First-principles data

Calculations on a tetragonal GaPt2YSi(100) slab (P4/nmm, tetragonal) (film thickness 4.1 Å) with r²SCAN yield a mean distance to the closest neighbouring atom of 2.486 Å, a film thickness t from the outermost nuclear positions of 2.752 Å and a min. internuclear distance of 2.348 Å.
Calculations on rhombohedral AlCr3Mn2Se8 (R-3m, rhombohedral) with HSE12 yield a highest spin moment of any atom of 4.505 μB.
With PBEsol+SOC, we obtain for a rutile VO2(101) slab (P42/mnm, tetragonal) (film thickness 4.8 Å) a workfunction of 5.1 eV. Experimentally, VO2 (P21/c) has a work function of 4.81 eV.
Calculations on rhombohedral ordered Sn0.6Si0.2Ge0.2 (R3m, rhombohedral) with HSE (remark: doubtful: it includes the strain energy of another functional's geometry) yield a mixing enthalpy with respect to R3m Sn3Ge2 and R3m Sn3Si2 of 3.818 meV atom⁻¹.
With HSE, we obtain for tetragonal GaNi2Ti2 (P4/mbm, tetragonal) a density of states N(E) averaged over approximately EF ± 0.4 eV of 0.398 states/eV per atom.
Calculations on a rhombohedral Ca2NH(11-20) slab (R-3m, rhombohedral) (film thickness 14.1 Å) with LDA yield a conduction band minimum below the vacuum level of 1.8 eV.
Calculations on a tetragonal Mg2BaGe2(100) slab (I4/mmm, tetragonal) (film thickness 6.9 Å) with r2SCAN+SOC yield a workfunction of 3.5 eV.
Calculations on monoclinic ordered IrI2.5Br0.5 (Cm, monoclinic) with rev-vdW-DF2 yield a mixing enthalpy with respect to C2/m IrI3 and C2/m IrBr3 of 5.977 meV atom⁻¹.
With GGA-PBEsol, we obtain for a neutral Si vacancy (next to 4 Mo, 1 Nb and 5 Si) in NbWMo2Si8 (I4/mmm) (24-atom cell) a density of states N(E) averaged over approximately EF ± 0.4 eV of 0.383 states/eV per atom.
With GGA-PBEsol, we obtain for monoclinic La6C2N (C2/m, monoclinic) a bulk modulus K of 40 GPa.
With GGA-PBEsol, we obtain for Ba4Cu2Au (C2/m) an E_f of -0.1 eV/atom.
With GGA-PBEsol, we obtain for the (11-20) surface of Pb3Se2Te (P-3m1) (4.4 Å film) an E_vac − E_VBM of 4.8 eV.
Calculations on TaNb2MoCo8 (P3m1) with GGA-PBEsol yield a cell parameter a of 4.683 Å and a unit-cell parameter c of 7.629 Å.
With SevenNet-l3i5 (machine-learned potential), we obtain for hexagonal Pb3Pd2NiLu3 (P-6, hexagonal) an E_f of -0.6 eV/atom.
Calculations on orthorhombic Cd3PbSe2TeS (Fmm2, orthorhombic) with GGA-PBEsol yield a hole effective mass mh* harmonically averaged over directions of 1.787 m_e.
Calculations on the Cl_P defect in tetragonal ZnPd5P (P4/mmm, tetragonal) (substituted fraction x = 1/4) with HSE yield a density of states N(E) averaged over approximately EF ± 0.4 eV of 0.231 states/eV per atom.
Calculations on a neutral Te vacancy (next to 1 Mg, 2 Pb and 3 Sn) in MgPbSn2Te4 (P2/m) (32-atom cell) with r²SCAN yield an average outward displacement of the defect's nearest neighbors of -0.127 Å and a greatest distance moved by any host atom of 0.519 Å.
Calculations on a monoclinic Mo5Ti3(010) slab (C2/m, monoclinic) (film thickness 6.7 Å) with r2SCAN+D3(BJ)-ATM yield a density of states N(E) averaged over approximately EF ± 0.2 eV of 1.163 states/eV per atom.
Calculations on the neutral Y_Au defect in tetragonal Au2RhY (I4/mmm, tetragonal) (36-atom simulation cell, with respect to the elemental phases) with r²SCAN yield a formation energy of -0.2 eV.
With GGA-PBEsol, we obtain for tetragonal Sn2Ru (I4/mcm, tetragonal) an E_f of -0.2 eV/atom.
Calculations on a neutral O vacancy (next to 1 Sn) in Ba4LaSn3O12 (Im-3m) (40-atom cell, from the pure elements) with SevenNet-0 (machine-learned potential) yield a formation energy of 1.0 eV.
With r²SCAN, we obtain for monoclinic Sn4Ag2Au (C2/m, monoclinic) a cell parameter a of 13.24 Å, a cell parameter along the b axis of 4.442 Å, a unit-cell parameter c of 5.832 Å, a ρ of 8.971 g/cc, a mean distance to the closest neighbouring atom of 2.827 Å and a β angle of the conventional unit cell of 106.7 °.
With GGA-PBEsol, we obtain for the Zr_W defect (12-fold site) in β-W (substituted fraction x = 1/32) a ΔE_sub of 1.1 eV.
With GGA-PBEsol, we obtain for a monoclinic Zn3CdMgTe5(010) slab (Cm, monoclinic) (film thickness 8.8 Å) an E_vac − E_VBM of 5.3 eV.